Relaxed structures from a DFT study of these cases:
- a Ga vacancy with added H near the interface of SiO2 on the polar faces of GaN
- a Ga vacancy near the interface of SiO2 on the polar faces of GaN

They can include metastable forms and reference structures, such as a clean host or a free molecule. Learned potentials proposed many of the starting structures, and made any amorphous part.

A periodic cell (Ga78H7N75O73Si33, net moment 2 μB), relaxed in r2SCAN:
266
Lattice="11.4786 0 0 -0.4415 11.4701 0 0.483 -0.349 25.1699" pbc="T T T"
N 2.287 8.862 0.428
N 8.446 7.215 0.505
N 4.58 11.126 0.596
N 9.367 4.194 0.692
N 6.236 4.893 0.738
N 3.207 5.746 0.708
N 0.101 6.492 0.705
N 5.398 8.023 0.679
N 1.872 0.475 0.84
N 0.993 3.481 0.842
N 10.695 9.575 0.817
N 7.709 10.367 0.837
N 10.3 1.202 0.9
N 7.184 1.94 0.889
N 4.095 2.737 0.956
Ga 10.24 7.748 1.247
Ga 4.057 9.36 1.206
Ga 3.702 0.898 1.337
Ga 8.001 5.444 1.258
Ga 1.863 7.075 1.252
Ga 7.186 8.561 1.316
Ga 1.012 10.104 1.31
Ga 6.746 0.128 1.373
Ga 8.963 2.445 1.433
Ga 2.746 4.008 1.427
Ga 11.107 4.753 1.356
Ga 4.983 6.214 1.361
Ga 0.549 1.717 1.496
Ga 5.865 3.197 1.516
Ga 9.443 10.903 1.486
N 8.045 5.505 3.246
N 1.876 7.058 3.235
N 10.235 7.788 3.236
N 4.072 9.332 3.211
N 6.736 0.137 3.332
N 3.659 0.907 3.32
N 11.129 4.735 3.316
N 4.968 6.266 3.304
N 7.174 8.549 3.271
N 1 10.085 3.272
N 0.565 1.69 3.417
N 8.935 2.45 3.385
N 5.851 3.201 3.43
N 2.747 3.987 3.36
N 9.403 10.859 3.409
Ga 3.192 5.781 3.93
Ga 0.101 6.534 3.901
Ga 8.493 7.269 3.923
Ga 5.396 8.062 3.897
Ga 2.323 8.827 3.913
Ga 10.723 9.552 3.943
Ga 4.527 11.1 3.941
Ga 1.895 0.39 3.96
Ga 10.271 1.182 4.023
Ga 7.174 1.913 4.007
Ga 4.066 2.693 3.998
Ga 0.982 3.486 3.995
Ga 9.359 4.252 3.963
Ga 6.303 5.005 3.966
Ga 7.619 10.333 3.955
N 1.879 0.39 5.916
N 7.157 1.926 5.945
N 0.98 3.471 5.927
N 9.353 4.254 5.916
N 6.294 5.009 5.911
N 3.202 5.772 5.874
N 0.106 6.531 5.875
N 8.489 7.279 5.885
N 5.403 8.062 5.884
N 2.322 8.835 5.873
N 10.725 9.564 5.899
N 7.616 10.339 5.909
N 4.529 11.11 5.903
N 10.269 1.171 5.97
N 4.061 2.708 5.951
Ga 8.923 2.46 6.542
Ga 11.131 4.739 6.533
Ga 4.964 6.28 6.52
Ga 1.887 7.046 6.5
Ga 10.248 7.797 6.541
Ga 7.168 8.555 6.524
Ga 4.082 9.333 6.514
Ga 9.394 10.827 6.548
Ga 6.738 0.138 6.566
Ga 3.635 0.907 6.554
Ga 0.578 1.68 6.567
Ga 5.843 3.229 6.56
Ga 2.732 4.006 6.559
Ga 8.035 5.519 6.596
Ga 0.993 10.09 6.571
N 4.915 6.058 8.446
N 1.912 7.048 8.429
N 6.75 0.145 8.524
N 3.629 0.908 8.507
N 0.593 1.669 8.524
N 8.909 2.457 8.47
N 5.833 3.234 8.51
N 2.696 4.009 8.502
N 11.126 4.716 8.477
N 10.244 7.799 8.497
N 7.38 8.62 8.454
N 4.051 9.382 8.473
N 0.999 10.095 8.549
N 9.423 10.818 8.499
N 8.018 5.511 8.564
H 4.752 8.711 8.8
Ga 10.257 1.18 9.028
Ga 0.142 6.52 9.01
Ga 7.155 1.953 9.147
Ga 4.036 2.735 9.076
Ga 9.362 4.221 9.142
Ga 4.538 11.159 9.148
Ga 1.894 0.399 9.235
Ga 0.956 3.458 9.2
Ga 3.169 5.775 9.218
Ga 8.495 7.263 9.249
Ga 2.301 8.791 9.155
Ga 10.731 9.546 9.219
Ga 7.659 10.376 9.208
Ga 6.277 4.986 9.291
N 10.224 1.179 10.904
N 0.223 6.522 10.873
N 3.98 2.756 10.96
N 7.119 1.95 11.093
N 9.35 4.208 11.077
N 3.224 5.763 11.128
N 2.384 8.799 11.078
N 7.734 10.362 11.137
N 4.531 11.137 11.109
N 0.891 3.427 11.217
N 8.509 7.268 11.205
N 1.922 0.405 11.287
N 6.213 4.95 11.279
N 10.793 9.488 11.257
N 5.491 8.044 11.511
Ga 4.168 9.293 11.497
Ga 11.101 4.844 11.616
Ga 6.788 0.148 11.72
Ga 3.747 1.036 11.743
Ga 0.425 1.568 11.72
Ga 8.916 2.417 11.678
Ga 5.714 3.117 11.746
Ga 10.349 7.597 11.688
Ga 9.53 10.901 11.703
Ga 2.712 3.998 11.814
Ga 8.012 5.45 11.798
Ga 1.898 7.009 11.797
Ga 7.252 8.611 11.95
Ga 1.111 10.027 11.917
Ga 4.92 6.285 12.018
O 10.639 6.041 13.069
O 10.956 0.337 13.202
O 4.887 2.043 13.217
H 2.697 3.924 13.337
H 1.665 6.96 13.303
O 8.961 2.029 13.448
O 6.672 -0.158 13.465
O 8.196 5.296 13.585
O 7.549 8.99 13.723
O 1.491 9.766 13.662
O 4.778 6.224 13.856
Si 9.834 0.96 14.277
Si 9.618 5.583 14.264
Si 7.114 10.381 14.435
Si 4.975 2.428 14.821
O 8.504 11.184 14.815
O 6.093 3.621 14.882
O 3.203 8.07 14.891
Si 2.41 9.481 14.941
O 10.163 4.267 14.999
O 3.559 10.639 14.971
Si 3.926 6.646 15.155
O 3.532 2.94 15.338
O 9.633 6.84 15.286
O 2.769 5.509 15.401
O 10.604 1.698 15.488
O 0.997 3.493 15.726
O 6.12 10.241 15.726
O 5.435 1.199 15.754
Si 10.908 3.217 15.97
Si 2.503 4.02 15.969
O 7.379 5.846 16.041
Si 4.752 11.077 15.986
Si 6.794 4.315 16.171
O 1.548 9.535 16.299
Si 8.528 6.949 16.448
O 4.782 6.786 16.57
O 7.923 3.303 16.724
O 8.192 8.525 16.674
O 10.51 9.87 16.863
O 5.635 4.44 17.305
O 10.364 3.355 17.508
Si 0.507 9.583 17.506
Si 9.031 9.652 17.498
O 4.243 10.804 17.497
O 2.662 4.064 17.556
O 8.122 10.977 17.698
Si 5.28 5.928 17.873
O 9.127 6.467 17.874
Si 8.83 3.206 18.072
O 0.527 8.163 18.309
O 0.932 10.788 18.525
O 6.613 6.428 18.701
O 8.581 1.821 18.849
Si 2.761 4.855 18.942
O 4.08 5.803 18.945
Si 4.883 -0.174 19.026
Si 8.017 0.317 19.008
O 9.382 9.189 19.019
O 8.366 4.365 19.117
Si 8.147 5.974 19.072
O 6.426 0.277 19.159
O 1.47 5.798 19.195
O 3.997 1.165 19.283
Si 1.002 7.294 19.595
O 2.897 3.663 20.004
O 4.031 10.051 20.01
Si 1.202 -0.142 20.052
O 2.281 8.04 20.244
O 1.647 1.398 20.278
Si 3.125 2.098 20.294
Si 9.441 10.103 20.364
O 8.153 11.072 20.354
O 8.611 6.633 20.465
O 10.7 11.107 20.469
O 11.248 7.124 20.657
Si 2.875 9.376 20.939
O 1.68 10.461 21.054
Si 9.788 7.367 21.302
O 9.508 8.954 21.486
O 3.955 2.184 21.676
O 5.351 0.034 22.325
O 3.245 8.94 22.47
Si 4.832 1.469 22.805
O 9.671 6.755 22.828
O 5.733 8.958 23.395
O 4.911 4.467 23.5
O 11.059 4.582 23.531
O 1.115 7.649 23.497
O 6.044 2.234 23.575
O 9.765 2.227 23.61
O 8.357 4.416 23.623
O 2.318 5.046 23.551
O 6.972 6.564 23.647
O 1.115 1.198 23.721
O 7.782 -0.244 23.797
O 4.273 6.909 23.79
O 8.317 8.639 23.822
Si 2.278 8.707 23.77
Ga 5.596 10.696 23.772
O 9.908 10.657 23.819
O 3.698 1.021 23.948
Ga 0.75 5.9 23.912
Si 8.527 7.053 23.933
O 1.621 10.203 23.867
Si 9.783 3.767 24.036
Ga 6.597 4.005 23.957
Ga 10.85 0.898 24.094
Si 3.768 5.383 24.079
Si 5.731 7.558 24.076
Si 2.301 0.281 24.249
Si 8.441 10.173 24.234
H 7.64 1.562 25.032
H 1.484 3.078 24.988
H 11.123 9.347 24.97
H 4.659 2.416 25.111

A periodic cell (Ga78H7N75O73Si33, net moment 2 μB), relaxed in r2SCAN:
266
Lattice="11.4786 0 0 -0.4415 11.4701 0 0.483 -0.349 25.1699" pbc="T T T"
N 2.295 8.884 0.428
N 8.457 7.239 0.507
N 4.594 11.15 0.589
N 9.379 4.217 0.695
N 6.247 4.919 0.734
N 3.219 5.771 0.709
N 0.111 6.514 0.711
N 5.41 8.05 0.675
N 1.888 0.498 0.846
N 1.008 3.507 0.844
N 10.709 9.6 0.82
N 7.723 10.389 0.831
N 10.315 1.224 0.9
N 7.198 1.963 0.883
N 4.11 2.762 0.954
Ga 10.252 7.773 1.247
Ga 4.069 9.386 1.202
Ga 3.722 0.921 1.337
Ga 8.013 5.468 1.257
Ga 1.874 7.098 1.253
Ga 7.197 8.585 1.315
Ga 1.027 10.127 1.317
Ga 6.759 0.151 1.367
Ga 8.977 2.467 1.429
Ga 2.762 4.034 1.429
Ga 11.119 4.775 1.359
Ga 4.996 6.24 1.358
Ga 0.564 1.743 1.494
Ga 5.881 3.224 1.511
Ga 9.455 10.926 1.485
N 8.063 5.535 3.247
N 1.895 7.088 3.234
N 10.252 7.818 3.238
N 4.09 9.36 3.203
N 6.755 0.165 3.327
N 3.683 0.933 3.319
N 11.148 4.764 3.319
N 4.988 6.296 3.3
N 7.192 8.577 3.269
N 1.022 10.111 3.278
N 0.586 1.721 3.415
N 8.954 2.479 3.382
N 5.873 3.231 3.425
N 2.768 4.018 3.362
N 9.421 10.887 3.409
Ga 3.213 5.816 3.929
Ga 0.12 6.566 3.896
Ga 8.509 7.3 3.925
Ga 5.411 8.094 3.901
Ga 2.352 8.853 3.921
Ga 10.742 9.581 3.944
Ga 4.548 11.119 3.947
Ga 1.918 0.42 3.953
Ga 10.291 1.212 4.015
Ga 7.194 1.941 4.001
Ga 4.091 2.721 3.99
Ga 1.003 3.517 3.994
Ga 9.376 4.28 3.96
Ga 6.32 5.037 3.963
Ga 7.636 10.36 3.952
N 1.908 0.426 5.907
N 7.186 1.961 5.941
N 4.095 2.741 5.941
N 1.006 3.507 5.93
N 9.377 4.285 5.916
N 6.316 5.045 5.911
N 3.228 5.814 5.874
N 0.127 6.569 5.872
N 8.51 7.314 5.891
N 5.426 8.096 5.875
N 2.358 8.86 5.878
N 10.747 9.599 5.903
N 7.638 10.371 5.904
N 4.559 11.132 5.905
N 10.295 1.208 5.962
Ga 3.671 0.936 6.539
Ga 8.95 2.491 6.54
Ga 2.771 4.044 6.536
Ga 11.153 4.782 6.523
Ga 4.992 6.326 6.53
Ga 1.906 7.08 6.505
Ga 10.271 7.83 6.536
Ga 7.178 8.591 6.531
Ga 1.033 10.119 6.548
Ga 9.41 10.868 6.533
Ga 6.762 0.173 6.558
Ga 0.604 1.71 6.554
Ga 5.874 3.264 6.553
Ga 8.058 5.55 6.588
Ga 4.121 9.352 6.598
N 1.912 7.078 8.445
N 6.782 0.194 8.517
N 3.669 0.967 8.49
N 0.623 1.707 8.521
N 8.942 2.489 8.474
N 5.877 3.274 8.51
N 2.75 4.063 8.476
N 11.151 4.77 8.469
N 4.958 6.125 8.453
N 10.263 7.841 8.509
N 7.368 8.652 8.455
N 4.069 9.42 8.507
N 1.026 10.136 8.519
N 9.429 10.878 8.487
N 8.052 5.538 8.565
Ga 10.285 1.221 9.038
Ga 0.159 6.556 9.043
Ga 4.077 2.781 9.058
Ga 1.008 3.522 9.126
Ga 9.398 4.248 9.142
Ga 2.362 8.834 9.12
Ga 10.756 9.626 9.147
Ga 4.566 11.158 9.097
Ga 1.95 0.425 9.179
Ga 7.189 1.985 9.152
Ga 3.208 5.832 9.195
Ga 8.496 7.3 9.204
Ga 7.667 10.406 9.187
Ga 6.306 5.023 9.279
H 5.615 7.923 10.409
N 10.292 1.227 10.942
N 4.032 2.805 10.943
N 0.189 6.561 10.948
N 7.165 1.977 11.108
N 0.971 3.505 11.11
N 9.389 4.218 11.067
N 3.244 5.821 11.114
N 2.378 8.83 11.074
N 7.752 10.396 11.128
N 4.563 11.188 11.079
N 8.524 7.312 11.202
N 10.822 9.594 11.153
N 1.977 0.443 11.275
N 6.256 4.996 11.293
N 5.52 8.059 11.425
Ga 4.139 9.379 11.384
Ga 0.547 1.686 11.504
Ga 10.348 7.78 11.468
Ga 6.809 0.181 11.732
Ga 3.796 1.086 11.735
Ga 8.959 2.442 11.73
Ga 5.759 3.144 11.741
Ga 11.138 4.826 11.661
Ga 9.538 10.944 11.72
Ga 2.754 4.042 11.778
Ga 8.08 5.467 11.803
Ga 1.903 7.048 11.827
Ga 1.111 10.077 11.907
Ga 4.915 6.249 12.048
Ga 7.322 8.673 11.972
O 4.894 2.037 13.198
O 10.757 0.026 13.312
H 2.727 3.957 13.299
O 10.997 5.498 13.336
H 1.732 6.968 13.331
O 6.128 11.224 13.443
O 8.95 1.939 13.47
O 8.344 5.255 13.554
O 1.416 9.687 13.64
O 7.459 8.957 13.754
O 4.772 6.308 13.859
Si 9.754 0.826 14.334
Si 9.748 5.379 14.335
Si 6.992 10.341 14.478
Si 4.94 2.398 14.815
O 6.086 3.563 14.899
Si 2.322 9.449 14.94
O 3.152 8.056 14.96
O 3.439 10.639 14.952
O 8.3 11.189 14.963
Si 3.891 6.631 15.181
O 3.476 2.907 15.282
O 9.935 4.1 15.283
O 9.707 6.716 15.278
O 2.753 5.463 15.371
O 10.618 1.555 15.495
O 5.365 1.153 15.741
O 5.959 10.151 15.725
O 0.925 3.459 15.764
Si 2.451 3.978 15.949
O 7.415 5.729 16.036
Si 4.627 11.042 15.985
Si 10.861 3.055 16.068
Si 6.803 4.216 16.209
O 1.451 9.518 16.285
Si 8.577 6.832 16.424
O 4.764 6.724 16.583
O 8.197 8.406 16.639
O 7.861 3.158 16.812
O 10.436 9.853 16.887
O 5.617 4.375 17.31
O 2.675 4.013 17.527
Si 0.438 9.574 17.514
Si 8.959 9.563 17.5
O 4.107 10.785 17.491
O 10.344 3.097 17.624
O 8.007 10.855 17.729
Si 5.27 5.857 17.883
O 9.139 6.367 17.874
Si 8.789 3.063 18.148
O 0.487 8.164 18.334
O 0.88 10.79 18.514
O 6.614 6.345 18.699
O 8.488 1.7 18.945
Si 2.729 4.805 18.916
Si 4.775 -0.205 19.021
Si 7.917 0.197 19.045
O 4.069 5.726 18.956
O 9.315 9.092 19.017
O 8.365 4.278 19.149
O 1.441 5.766 19.107
Si 8.151 5.887 19.073
O 6.326 0.189 19.164
O 3.923 1.153 19.276
Si 0.976 7.242 19.576
O 2.784 3.618 19.991
O 3.91 10.036 20.009
Si 1.118 -0.194 20.056
Si 3.062 2.067 20.311
O 2.267 7.944 20.251
O 1.607 1.321 20.355
Si 9.378 10.023 20.351
O 8.042 10.925 20.381
O 10.594 11.087 20.41
O 8.607 6.561 20.465
O 11.241 7.035 20.652
Si 2.788 9.314 20.937
O 1.527 10.323 21.043
Si 9.785 7.301 21.294
O 9.529 8.892 21.479
O 3.938 2.191 21.664
O 5.346 0.051 22.316
O 3.214 8.926 22.463
Si 4.832 1.489 22.792
O 9.669 6.732 22.836
O 5.734 8.979 23.386
O 4.912 4.48 23.504
O 11.075 4.588 23.535
O 1.088 7.679 23.521
O 9.771 2.241 23.617
O 6.05 2.255 23.551
O 8.363 4.425 23.625
O 2.323 5.079 23.551
O 6.98 6.583 23.648
O 1.126 1.223 23.729
O 7.793 -0.227 23.791
O 4.285 6.928 23.79
Si 2.265 8.725 23.779
O 8.333 8.656 23.813
Ga 5.606 10.719 23.759
O 9.921 10.675 23.812
O 3.708 1.049 23.949
Ga 0.75 5.92 23.916
Si 8.534 7.071 23.936
O 1.635 10.231 23.869
Si 9.792 3.783 24.038
Ga 6.602 4.022 23.951
Ga 10.862 0.915 24.094
Si 3.775 5.406 24.081
Si 5.74 7.582 24.073
Si 8.453 10.191 24.228
Si 2.314 0.307 24.256
H 7.658 1.585 25.026
H 1.497 3.106 24.99
H 11.139 9.37 24.973
H 4.669 2.44 25.109

A periodic cell (Ga78H7N75O73Si33, charge -1, net moment 1 μB), relaxed in r2SCAN:
266
Lattice="11.4786 0 0 -0.4415 11.4701 0 0.483 -0.349 25.1699" pbc="T T T"
N 2.291 8.887 0.432
N 8.452 7.244 0.507
N 4.589 11.15 0.595
N 9.374 4.22 0.692
N 6.243 4.922 0.735
N 3.215 5.773 0.713
N 0.107 6.516 0.715
N 5.405 8.052 0.679
N 1.884 0.5 0.848
N 1.004 3.509 0.843
N 10.705 9.604 0.822
N 7.717 10.39 0.829
N 10.309 1.225 0.9
N 7.193 1.962 0.884
N 4.106 2.762 0.957
Ga 4.066 9.386 1.22
Ga 8.01 5.472 1.266
Ga 1.87 7.101 1.266
Ga 10.247 7.776 1.258
Ga 7.191 8.587 1.33
Ga 1.022 10.128 1.33
Ga 6.754 0.15 1.383
Ga 3.718 0.921 1.352
Ga 8.971 2.469 1.435
Ga 2.757 4.035 1.435
Ga 11.114 4.777 1.365
Ga 4.993 6.244 1.371
Ga 0.558 1.745 1.5
Ga 5.878 3.225 1.516
Ga 9.447 10.926 1.492
N 8.06 5.538 3.247
N 1.891 7.092 3.239
N 10.244 7.819 3.238
N 4.087 9.359 3.21
N 6.748 0.162 3.336
N 3.681 0.932 3.325
N 11.143 4.766 3.318
N 4.986 6.301 3.306
N 7.184 8.576 3.273
N 1.018 10.111 3.284
N 0.58 1.723 3.414
N 8.95 2.48 3.381
N 5.871 3.233 3.424
N 2.764 4.019 3.362
N 9.413 10.887 3.409
Ga 3.211 5.818 3.938
Ga 0.114 6.57 3.905
Ga 8.501 7.304 3.947
Ga 5.409 8.099 3.937
Ga 2.352 8.857 3.943
Ga 1.912 0.423 3.96
Ga 10.284 1.211 4.023
Ga 7.19 1.94 4.009
Ga 4.089 2.724 3.996
Ga 0.998 3.518 4
Ga 9.371 4.282 3.968
Ga 6.318 5.039 3.972
Ga 10.733 9.581 3.954
Ga 7.629 10.354 3.976
Ga 4.543 11.114 3.972
N 1.901 0.432 5.904
N 7.183 1.962 5.94
N 4.094 2.745 5.939
N 1.004 3.51 5.931
N 9.376 4.284 5.915
N 6.317 5.044 5.911
N 3.227 5.816 5.875
N 0.123 6.57 5.869
N 8.505 7.315 5.896
N 5.423 8.102 5.896
N 2.358 8.865 5.894
N 10.736 9.6 5.901
N 7.629 10.364 5.912
N 4.55 11.125 5.924
N 10.289 1.208 5.961
Ga 3.664 0.94 6.541
Ga 8.947 2.491 6.547
Ga 2.77 4.049 6.54
Ga 11.15 4.787 6.528
Ga 4.996 6.332 6.536
Ga 1.9 7.081 6.509
Ga 1.02 10.124 6.548
Ga 9.395 10.866 6.549
Ga 6.762 0.169 6.567
Ga 0.595 1.712 6.561
Ga 5.875 3.265 6.56
Ga 8.059 5.555 6.597
Ga 10.262 7.83 6.554
Ga 7.179 8.588 6.635
Ga 4.124 9.344 6.671
N 1.907 7.077 8.441
N 6.78 0.193 8.512
N 3.651 1 8.481
N 0.614 1.717 8.521
N 8.942 2.494 8.476
N 5.881 3.271 8.511
N 2.75 4.076 8.474
N 11.152 4.771 8.469
N 4.958 6.095 8.45
N 10.285 7.834 8.516
N 7.259 8.603 8.516
N 0.983 10.16 8.504
N 9.409 10.892 8.49
N 8.062 5.541 8.565
N 4.024 9.437 8.585
Ga 10.274 1.216 9.041
Ga 4.076 2.796 9.057
Ga 1.01 3.527 9.12
Ga 9.398 4.255 9.143
Ga 0.157 6.558 9.052
Ga 2.3 8.855 9.096
Ga 10.727 9.636 9.134
Ga 4.552 11.19 9.07
Ga 1.942 0.431 9.168
Ga 7.193 1.973 9.151
Ga 3.205 5.846 9.195
Ga 8.464 7.349 9.172
Ga 7.638 10.327 9.162
Ga 6.324 5.022 9.275
H 5.747 7.888 10.347
N 10.296 1.232 10.948
N 4.036 2.804 10.942
N 0.185 6.557 10.965
N 2.36 8.821 11.049
N 7.171 1.975 11.108
N 0.983 3.506 11.099
N 9.396 4.217 11.067
N 3.245 5.823 11.112
Ga 4.165 9.336 11.134
N 10.825 9.604 11.142
N 7.755 10.397 11.122
N 4.57 11.189 11.054
N 8.528 7.315 11.204
N 1.981 0.441 11.266
N 6.267 4.993 11.292
N 5.548 8.039 11.348
Ga 10.341 7.796 11.431
Ga 0.557 1.689 11.483
Ga 6.807 0.167 11.71
Ga 3.805 1.071 11.715
Ga 8.961 2.443 11.733
Ga 5.766 3.143 11.732
Ga 11.146 4.817 11.662
Ga 9.534 10.943 11.71
Ga 2.761 4.044 11.773
Ga 8.093 5.477 11.794
Ga 1.906 7.057 11.823
Ga 1.124 10.071 11.893
Ga 4.926 6.265 12.016
Ga 7.32 8.677 11.953
O 4.892 2.043 13.197
O 10.744 0.005 13.316
H 2.721 3.962 13.295
H 1.742 6.971 13.329
O 6.598 -0.176 13.448
O 11.058 5.38 13.378
O 8.976 1.96 13.483
O 8.381 5.242 13.545
O 1.406 9.687 13.638
O 7.431 8.977 13.741
O 4.773 6.318 13.837
Si 9.759 0.823 14.333
Si 9.778 5.344 14.336
Si 6.989 10.366 14.463
Si 4.94 2.399 14.806
O 6.093 3.559 14.901
Si 2.322 9.45 14.927
O 3.162 8.064 14.967
O 3.424 10.652 14.96
O 8.301 11.195 14.981
Si 3.9 6.637 15.161
O 3.479 2.915 15.281
O 9.916 4.096 15.338
O 9.733 6.699 15.265
O 2.759 5.472 15.369
O 10.633 1.545 15.499
O 5.954 10.165 15.713
O 5.354 1.162 15.751
O 0.925 3.463 15.778
Si 2.453 3.986 15.94
O 7.435 5.715 16.034
Si 4.622 11.048 15.979
Si 10.864 3.041 16.08
Si 6.815 4.205 16.208
O 1.451 9.506 16.28
Si 8.602 6.817 16.408
O 4.78 6.719 16.567
O 8.215 8.392 16.629
O 7.86 3.138 16.823
O 10.44 9.858 16.895
O 5.631 4.372 17.311
O 2.684 4.021 17.52
Si 0.446 9.573 17.509
Si 8.961 9.556 17.493
O 4.114 10.78 17.492
O 10.351 3.065 17.642
O 8.003 10.843 17.733
Si 5.283 5.859 17.869
O 9.156 6.358 17.867
Si 8.793 3.048 18.153
O 0.49 8.168 18.342
O 0.896 10.79 18.508
O 6.627 6.346 18.689
Si 2.743 4.81 18.908
O 4.082 5.733 18.946
Si 4.776 -0.21 19.019
Si 7.918 0.185 19.049
O 8.485 1.69 18.959
O 9.311 9.08 19.013
O 8.374 4.273 19.147
O 1.453 5.769 19.106
Si 8.163 5.883 19.062
O 6.327 0.179 19.176
O 3.928 1.152 19.272
Si 0.981 7.242 19.579
Si 1.123 -0.193 20.047
O 2.798 3.62 19.983
O 3.907 10.035 20.012
O 1.611 1.323 20.345
Si 3.068 2.068 20.305
O 2.268 7.945 20.258
Si 9.384 10.014 20.343
O 8.047 10.913 20.384
O 10.597 11.084 20.389
O 8.615 6.558 20.456
O 11.247 7.022 20.654
Si 2.787 9.317 20.944
O 1.526 10.327 21.042
Si 9.789 7.294 21.295
O 9.547 8.887 21.473
O 3.94 2.188 21.658
O 5.339 0.047 22.327
O 3.211 8.929 22.469
Si 4.828 1.488 22.795
O 9.661 6.731 22.835
O 5.73 8.981 23.39
O 6.047 2.257 23.547
O 4.907 4.483 23.506
O 11.068 4.596 23.534
O 1.087 7.681 23.521
O 9.776 2.246 23.609
O 8.357 4.42 23.619
O 2.321 5.083 23.552
O 1.122 1.222 23.728
O 6.977 6.588 23.651
O 7.787 -0.225 23.786
O 4.283 6.93 23.792
Si 2.264 8.728 23.789
O 8.334 8.662 23.803
Ga 5.6 10.719 23.775
O 9.913 10.68 23.807
O 3.699 1.059 23.948
Ga 0.748 5.923 23.927
Si 8.53 7.078 23.939
O 1.636 10.235 23.867
Si 9.788 3.786 24.04
Ga 6.597 4.024 23.959
Ga 10.857 0.918 24.101
Si 3.772 5.409 24.088
Si 5.736 7.585 24.081
Si 8.447 10.195 24.23
Si 2.31 0.31 24.262
H 7.652 1.578 25.028
H 1.492 3.107 24.99
H 11.137 9.372 24.975
H 4.661 2.436 25.112
